Computed values

Task: estimate the LDA result for CoNbAl6 (C2/m).
Answer: E_form -0.3 eV atom⁻¹

Task: estimate the PBEsol result for LaYSc2O6 (Pm) (remark: doubtful: it includes the strain energy of another functional's geometry).
Answer: E_form -3.7 eV atom⁻¹

Q: What does PBE give for RuCo5Ni2Al18 (Cm)?
A: The E_form is -0.5 eV atom⁻¹.

Task: estimate the PBEsol result for FePtNi2 (R-3m) (remark: doubtful: it includes the strain energy of another functional's geometry).
Answer: E_form 0.0 eV atom⁻¹

Q: What does PET-OMat-S (machine-learned potential) give for KInTe2 (I4/mcm)?
A: The E_form is -0.7 eV atom⁻¹.

Q: What does PET-OMat-S (machine-learned potential) give for In3NP2 (P3m1)?
A: The E_form is 0.0 eV atom⁻¹.

Q: What does PBE+D3(BJ) give for ReNb3S4Se4 (P3m1)?
A: The E_form is -0.8 eV atom⁻¹.

Task: estimate the PET-OMAD-S (machine-learned potential) result for Sn3SeTe2 (P-3m1).
Answer: E_form -0.3 eV atom⁻¹

Task: estimate the PBEsol result for ordered MgCu2S1.5Se1.5 (P3m1).
Answer: E_form -0.5 eV atom⁻¹

Task: estimate the rev-vdW-DF2 result for PtOS (P3m1).
Answer: E_form -0.5 eV atom⁻¹

Q: What does PBE give for NaLaAl2Ge2 (Pmm2)?
A: The E_form is -0.3 eV atom⁻¹.

Task: estimate the PBEsol result for Al2AsSb (Pmn21).
Answer: E_form -0.3 eV atom⁻¹

Task: estimate the LAK result for SbB2N3 (C2/m) (remark: doubtful: it includes the strain energy of another functional's geometry).
Answer: E_form -0.4 eV atom⁻¹

Task: estimate the PBE+U result for Ti2V6AgO13 (P1).
Answer: E_form -2.6 eV atom⁻¹

Task: estimate the PBE result for Si2GeSb4 (P21/m).
Answer: E_form 0.3 eV atom⁻¹

Q: What does PBE+U give for CdCo7O8 (Cm)?
A: The E_form is -1.3 eV atom⁻¹.

Q: What does optB86b-vdW give for In2TeSe (R3m)?
A: The E_form is -0.4 eV atom⁻¹.

Measurements on GeTe (R3m) find a formation enthalpy of -0.173 eV/atom (298 K).
Q: What does PBE give for cubic germanium telluride (Fm-3m) (remark: doubtful: it includes the strain energy of another functional's geometry)?
A: The E_form is -0.1 eV atom⁻¹.

Q: What does PBE give for Mg2Hg4S3Te3 (P3m1) (remark: doubtful: it includes the strain energy of another functional's geometry)?
A: The E_form is -0.5 eV atom⁻¹.

Q: What does PET-OMAD-S (machine-learned potential) give for Cu3SiTe (Pmmm)?
A: The E_form is 0.3 eV atom⁻¹.

Q: What does LAK give for ordered Ta0.75Nb0.25N (P3m1) (remark: doubtful: it includes the strain energy of another functional's geometry)?
A: The E_form is -0.8 eV atom⁻¹.

Task: estimate the SevenNet-l3i5 (machine-learned potential) result for Cs3AuS (P63/mmc) (remark: doubtful: it relaxed to a cell whose proportions differ from the given one's by over 8%).
Answer: E_form -0.6 eV atom⁻¹

Task: estimate the PBE+rVV10L result for ordered Sn0.25Ge0.125Si0.625 (Cm) (remark: doubtful: it includes the strain energy of another functional's geometry).
Answer: E_form 0.1 eV atom⁻¹

Task: estimate the r²SCAN+D3(BJ) result for B2NP (Pmm2) (remark: doubtful: it includes the strain energy of another functional's geometry).
Answer: E_form -0.3 eV atom⁻¹